First-principles data

We ran rev-vdW-DF2 on adsorbed SiCl4 on the silicon-terminated (111) surface of C54-phase TiSi2 already bearing 13.2 fluorine adatoms per square nanometer (1.36 nm² cell) (remark: this method missed its lab check on clean surfaces; the surface itself rearranges; the layer rearranges into a lower form than its reference; the layer has a lower arrangement that the search missed; the search may have missed a lower arrangement of the layer; may include a further rebuilding of the surface; the layer is metastable) and found that its adsorption energy (negative if bound) is -0.34 eV and its change in adsorption energy from the clean surface (positive if weaker) is 0.05 eV.

We ran PBEsol on HSE06 geometries on an Au dopant on a Mg site (Au_Mg) in MgO (magnesium oxide) (charge 0, spin 1/2, about D4h symmetry, nucleus: Mg with 6 O at 2.04 to 2.11 Å, 4.24 Å from the atom with the most spin, mean of 4 alike) and found that its quadrupole coupling eQVzz/h of ²⁵Mg is -1.20 MHz and its net spin on the atom (in its Voronoi cell) is 0.008 electrons.

When an O atom (of a hydroxyl; neighbours Ga at 1.87 Å (which has 4 O), Ga at 1.98 Å (5 O); H at 0.983 Å; 0.98 Å from the defect) at interstitial H (charge +1; as a hydroxyl; nearest metals Ga at 2.4 Å, Ga at 2.5 Å, Ga at 2.8 Å, Ga at 3.0 Å and Ga at 3.1 Å) in amorphous-phase Ga2O3 is calculated with LAK with a full core hole on r²SCAN geometries (remark: such values missed their lab check; a learned potential made the glass; includes a lasting rearrangement of the glass), the shift of the onset of the O K-edge absorption (relative to the same atom without the defect) is 0.93 eV and the shift of the centroid of the O K-edge absorption (relative to the same atom without the defect) is 1.26 eV.

We ran rev-vdW-DF2 with spin-orbit coupling on monolayer H-WTe2 on a polar monolayer of α-In2Se3-type Ga2S3 (1×1 on 1×1 cells, the polar layer strained to fit, the polar layer's dipole towards H-WTe2, which lies on its fourfold side) (remark: not checked against measurements) and found that its valence band maximum relative to the vacuum above (at K) is -4.654 eV, its share of the valence band maximum on layer 1 from the bottom is 0.00 %, its share of the valence band maximum on layer 2 from the bottom is 100 %, its conduction band minimum relative to the vacuum above (at K) is -3.839 eV, its share of the conduction band minimum on layer 1 from the bottom is 0.00 % and its share of the conduction band minimum on layer 2 from the bottom is 100 %.

When the reaction Mg-O-H* + ZnEt2 → Mg-O-ZnEt* + C2H6 (next cycle's ligand exchange; following O-H* + MgCp2 → O-Mg(C5H5)* + CpH and then O-Mg(C5H5)* + H2O → O-Mg(OH)* + CpH; the grafted Mg is bonded to two O and one OH of the surface) on α-cristobalite SiO2(101) with a single-silanol surface concentration of 4.9 × 10¹⁴ cm⁻² (1.63 nm² cell) is calculated with HSE06-D3(BJ)//r²SCAN+rVV10 (remark: other bonds change too; the starting surface has a lower form), the calculated gap of the thin slab with its surface states (at the transition state) is 4.87 eV, the calculated gap of the thin slab with its surface states (after the step, with any gaseous product gone) is 5.26 eV, the highest occupied level of the slab (after the step, with any gaseous product gone, relative to vacuum) is -6.55 eV and the lowest unoccupied level of the slab (after the step, with any gaseous product gone, relative to vacuum) is -1.28 eV.

When BP (boron phosphide) (F-43m) (in shear on (111) along [-1-12], other stresses relaxed) is calculated with DFT-r2SCAN, the strain normal to the plane (at 21% shear strain) is 2.2 %, the strain normal to the plane (at 24.5% shear strain) is 2.9 %, the strain normal to the plane (at 26.2% shear strain) is 3.4 %, the strain normal to the plane (at 28% shear strain) is 3.7 % and the strain normal to the plane (at 31.5% shear strain) is 5.3 %.

When polar orthorhombic (Pca21) HfO2 with Ga on 9.38% of the cation sites and V on 9.38% of the cation sites (stress-free, one quasi-random Hf26Ga3V3O64 cell, single domain, axis 1 the long one and 3 along the polarization as counted from fluorite) is calculated with DFT-r2SCAN (remark: not checked against measurements), the elastic constant C11 is 79 GPa, the elastic constant C22 is 342 GPa, the elastic constant C33 is 344 GPa, the elastic constant C23 is 119 GPa, the elastic constant C13 is 17 GPa and the elastic constant C12 is 58 GPa.

When a Ga atom (neighbours O at 1.85, 1.89, 1.96 and 2.24 Å; H at 1.60 Å; nearest metal Ga at 2.89 Å; 1.6 Å from the defect) at an O vacancy holding one H (charge +1; as H on metal; the missing O was bonded to 2 Ga and 1 Zn; nearest metals Ga at 1.8 Å, Zn at 2.0 Å, Ga at 3.1 Å, Ga at 3.5 Å and Zn at 3.6 Å) in amorphous gallium-zinc oxide (1:1 Ga:Zn) is calculated with HSE06 on r²SCAN geometries (remark: such values missed their lab check; a learned potential made the glass), the quadrupole coupling C_Q of ⁷¹Ga is 20.8 MHz and the field-gradient asymmetry η is 0.58.

We ran DFT-r2SCAN on Al on Si's site next to B on Si's site in 4H-SiC (P63mc) (in its lowest form at each charge) (remark: the pair may not be bound; not checked against measurements) and found that its relaxation volume (charge -2, Fermi level at the valence band top) is -2.3 Å³, its relaxation volume (charge -2, Fermi level at the conduction band bottom) is -3.0 Å³, its slope of the formation energy with tensile biaxial strain in the (001) plane (charge -2, Fermi level at the valence band top) is 125 meV/%, its slope of the formation energy with tensile strain under uniaxial stress along [100] (charge -2, Fermi level at the valence band top, minimum over orientations) is 46 meV/% and its slope of the formation energy with tensile strain under uniaxial stress along [100] (charge -2, Fermi level at the valence band top, maximum over orientations) is 55 meV/%.

When a C–Zr defect pair (C_O–Zr_Hf) in o-hafnium oxide (Pca2_1) (charge -1, spin 1/2, on the O site with 4 Hf at a mean 2.18 Å, about C1 symmetry, nucleus: Hf with 7 O at 2.04 to 2.25 Å, 4.22 Å from the atom with the most spin) is calculated with r²SCAN on HSE06 geometries (remark: this charge is never the stable one; the electron may be partly the host's own), the net spin on the atom (in its Voronoi cell) is 0.005 electrons.

When an unsupported (10-10) film of hexagonal (P-3m1) La2O3, 5 cation layers thick (indexed on a 3.9 × 3.9 × 6.1 Å cell, bare) is calculated with PBEsol in Quantum ESPRESSO on r²SCAN+rVV10 geometries (remark: not checked against measurements), the surface energy (mean of both faces) is 1.40 J/m2.

When P (phosphorus) (Cmce) (black-phosphorus-type structure, axes a < c < b, in tension along [100], other stresses relaxed) is calculated with r²SCAN+rVV10, the volume change (at 15% tensile strain) is -3.5 %, the volume change (at 17.5% tensile strain) is -3.1 % and the volume change (at 20% tensile strain) is -2.6 %.